DFT results

PBEsol+D3 predicts that gamma-LiBO$_2$(1 1 0) surface (4.5 Å film) (remark: doubtful: it includes the strain energy of another functional's geometry) has a surface energy γ of 1.31 J/m².

PBEsol predicts that MgSnSb$_2$(11$\bar{2}$0) surface in R3m, #160 (4.6 Å film) has a surface energy γ of 0.38 J/m².

PBEsol predicts that Ga$_3$SbS$_4$(1 0 0) surface in I4/mmm, #139 (10.8 Å film) has a surface energy γ of 0.27 J/m².

PET-OMAD-S (machine-learned potential) predicts that the (100) surface of PtIrSi2 in Pmn21 (7.1 Å film) has a surface energy γ of 2.05 J/m².

LDA predicts that alpha-cristobalite SiO$_2$(0 0 1) surface (8.5 Å film) has a surface energy γ of 2.29 J/m². Experiment gives SiO2 (phase not stated) a mean surface energy of 0.307 J/m² (silica).

PBE gives the (100) surface of Ni2MnGa in I4/mmm (5.7 Å film) a surface energy γ of 1.73 J/m².

PBE gives the (11-20) surface of GaAlAsSb in R3m (6.3 Å film) a surface energy γ of 0.55 J/m².

LDA gives ordered Sc$_{0.5}$Ga$_{0.5}$N(0 1 0) surface in Pmmn, #59 (9.0 Å film) (remark: doubtful: it includes the strain energy of another functional's geometry) a surface energy γ of 1.23 J/m².

PET-OMat-S+D3(BJ) (machine-learned potential) gives BaCdSbF(1 0 0) surface in P4/nmm, #129 (9.3 Å film) a surface energy γ of 0.69 J/m².

PET-OMAD-S (machine-learned potential) gives the (110) surface of Sc2PtZn in Fm-3m (6.9 Å film) a surface energy γ of 1.27 J/m².

LDA predicts that the (010) surface of B5N2P3 in Imm2 (22.2 Å film) (remark: doubtful: it includes the strain energy of another functional's geometry) has a surface energy γ of 2.15 J/m².

MACE-MPA-0 (machine-learned potential) predicts that SnS$_2$(1 1 0) surface in I$\bar{4}$2d, #122 (13.0 Å film) has a surface energy γ of 0.42 J/m².

PET-OMat-S (machine-learned potential) predicts that ordered GeS$_{0.5}$Te$_{0.5}$(0 1 0) surface in Cm, #8 (4.0 Å film) has a surface energy γ of 0.18 J/m².

PBE predicts that Co$_2$AlSi$_2$(0001) surface in P$\bar{3}$m1, #164 (13.9 Å film) has a surface energy γ of 1.61 J/m².

PET-OMat-S (machine-learned potential) gives the (010) surface of PdAuSn8 in C222 (11.5 Å film) a surface energy γ of 0.30 J/m².

PBE predicts that the (010) surface of ZrTi3N4 in C2/m (7.6 Å film) (remark: doubtful: it includes the strain energy of another functional's geometry) has a surface energy γ of 2.66 J/m².

PBEsol predicts that alpha-TiO(0 1 0) surface in C2/m, #12 (8.3 Å film) has a surface energy γ of 1.35 J/m².

PBE gives TiSnO$_4$(0 1 0) surface in Cmmm, #65 (6.7 Å film) a surface energy γ of 0.51 J/m².

SevenNet-l3i5 (machine-learned potential) predicts that hcp Cu(11$\bar{2}$0) surface (7.7 Å film) has a surface energy γ of 1.61 J/m². As measured, Cu (Fm-3m) has a mean surface energy of 1.75 J/m² (in ultra high vacuum or helium).

PBEsol gives YSc$_2$InN$_4$(1 0 0) surface in I$\bar{4}$m2, #119 (11.6 Å film) a surface energy γ of 1.06 J/m².

PBE gives hexagonal Na$_3$Sb(0001) surface in P6$_3$/mmc, #194 (19.1 Å film) a surface energy γ of 0.26 J/m².

LDA predicts that the (100) surface of Sc3In2N5 in C2/m (18.4 Å film) (remark: doubtful: it includes the strain energy of another functional's geometry) has a surface energy γ of 2.58 J/m².

PBE+D4 gives GaB$_2$As$_3$(1 1 0) surface in Cmc2$_1$, #36 (16.1 Å film) (remark: doubtful: it includes the strain energy of another functional's geometry) a surface energy γ of 1.13 J/m².

PBEsol gives PtPdGeSi(0 1 0) surface in P2$_1$/m, #11 (3.6 Å film) (remark: doubtful: it includes the strain energy of another functional's geometry) a surface energy γ of 1.36 J/m².